PBEsol+D3 run on C2Ge3Sn (P3m1), +1.6% biaxial strain in the (0001) plane finished: D(E) averaged from about 0.2 eV below to about 0.2 eV above E_F = 0.110 states/eV per atom
HSE06 hybrid DFT run on intermetallic Hf4PdAl (I422) finished: D(E) averaged from about 0.2 eV below to about 0.2 eV above E_F = 0.800 states/eV per atom
HSEsol run on MoPt2-type Pt2V (Immm), -1.5% biaxial strain in the (010) plane finished: D(E) averaged from about 0.2 eV below to about 0.2 eV above E_F = 0.453 states/eV per atom, average Fermi velocity = 7.004 10⁵ m/s, elastic strain energy = 7.625 meV per atom, avg. in-plane stress (+ = tension) = -6.393 GPa
DFT-LDA run on TaZrTi2N4 (Pmm2) finished: D(E) averaged from about 0.2 eV below to about 0.2 eV above E_F = 0.442 states/eV per atom
r2SCAN meta-GGA run on intermetallic Pt5Li (C2/m) finished: D(E) averaged from about 0.2 eV below to about 0.2 eV above E_F = 0.852 states/eV per atom
PBEsol+SOC run on intermetallic MgY2Co2 (Immm), at 1.5 GPa finished: D(E) averaged from about 0.2 eV below to about 0.2 eV above E_F = 0.612 states/eV per atom
HSE12s run on intermetallic NbAu2Zn3 (P4/mmm) finished: D(E) averaged from about 0.2 eV below to about 0.2 eV above E_F = 0.334 states/eV per atom
rMS-RPBEl run on Rh2In3 (P-3m1), at 8 GPa finished: D(E) averaged from about 0.2 eV below to about 0.2 eV above E_F = 0.611 states/eV per atom
r2SCAN+D3(BJ)-ATM run on Zr3Mo (Cmmm) finished: D(E) averaged from about 0.2 eV below to about 0.2 eV above E_F = 1.159 states/eV per atom
r2SCAN meta-GGA run on intermetallic SrHfCu4Al2 (P-6m2) finished: D(E) averaged from about 0.2 eV below to about 0.2 eV above E_F = 0.462 states/eV per atom
SCAN run on intermetallic HfMnPdRh (F-43m) finished: D(E) averaged from about 0.2 eV below to about 0.2 eV above E_F = 0.615 states/eV per atom, average Fermi velocity = 5.082 10⁵ m/s, spin polarization near E_F = 4.34 %, highest spin magnetic moment among all atomic sites = 4.164 μB
HSE06 hybrid DFT run on ZrRuNiAl (F-43m) finished: D(E) averaged from about 0.2 eV below to about 0.2 eV above E_F = 0.557 states/eV per atom, average Fermi velocity = 4.698 10⁵ m/s, elastic constant C11 = 158.3 GPa, elastic constant C12 = 198.8 GPa, elastic constant C44 = 89.87 GPa